First-principles data

[MACE-MPA-0 (machine-learned potential)] Cd2PbSe2Te (P3m1): formation energy = -0.44 eV/atom
[SevenNet-0 (machine-learned potential)] Al4Ga3InN2As6 (Cm): formation energy = -0.25 eV/atom
[DFT (PBEsol)] Ba7Y3S2 (Cmmm): formation energy = -0.41 eV/atom
[DFT-LDA] L12 TiNi3 (Pm-3m): formation energy = -0.52 eV/atom [observed: TiNi3 (P63/mmc): formation enthalpy -140.16 kJ/mol (298 K)]
[PET-MAD-S 1.6 (machine-learned potential)] Mg5Ag6In (Immm): formation energy = -0.20 eV/atom
[WC] Ca2C (Fm-3m): formation energy = 0.29 eV/atom
[DFT-LDA] Pt2NiCuAl6 (Amm2) (remark: doubtful: it includes the strain energy of another functional's geometry): formation energy = -0.59 eV/atom
[MACE-MPA-0 (machine-learned potential)] ZnHgCd2S4 (R3m): formation energy = -0.53 eV/atom
[SevenNet-l3i5 (machine-learned potential)] D1a Ni4W: formation energy = -0.14 eV/atom
[DFT (PBEsol)] HfZrSi2O8 (P422): formation energy = -3.10 eV/atom
[DFT (PBEsol)] InGaPAs (Pmm2): formation energy = -0.25 eV/atom
[r2SCAN meta-GGA] Mn5Hf4Y (P4/mmm): formation energy = -0.02 eV/atom
[optB88-vdW] IrPTe (Pmn21): formation energy = -0.35 eV/atom
[DFT (PBEsol)] Cs2ZrI3Cl3 (Fmm2): formation energy = -1.77 eV/atom
[optB88-vdW] Mg2Cd3Se4Te (R3m) (remark: doubtful: it includes the strain energy of another functional's geometry): formation energy = -0.83 eV/atom
[r2SCAN meta-GGA] Au5Cu (C2/m): formation energy = -0.01 eV/atom
[r²SCAN+SOC] Li2C2N2SeS (P1), P1-ordered, unlike-pair fraction 67% (remark: doubtful: it includes the strain energy of another functional's geometry): formation energy = -0.39 eV/atom
[DFT (PBEsol)] GaNi2S3 (Cc): formation energy = -0.50 eV/atom
[DFT (PBEsol)] NbRb2Br6 (C2/m): formation energy = -1.45 eV/atom
[DFT (PBEsol)] Ni3SmB2 (P6/mmm): formation energy = -0.40 eV/atom
[DFT (PBEsol)] Co6BGe2 (P-62m): formation energy = -0.19 eV/atom
[DFT (PBEsol)] Re4S2Se5Te (P3m1) (remark: doubtful: it includes the strain energy of another functional's geometry): formation energy = -0.12 eV/atom
[DFT (PBEsol)] AlIn2As3 (P-3m1): formation energy = -0.11 eV/atom
[PET-MAD-S 1.6 (machine-learned potential)] Ca2SrN2 (P-3m1): formation energy = -0.85 eV/atom